Fe7Al2 [P-3m1, trigonal], (0001) slab, terminated by Al over Fe by r2SCAN meta-GGA → work function 4.27 eV
SrGd2O4 [Pnma, orthorhombic] by r2SCAN meta-GGA → calculated band gap 3.98 eV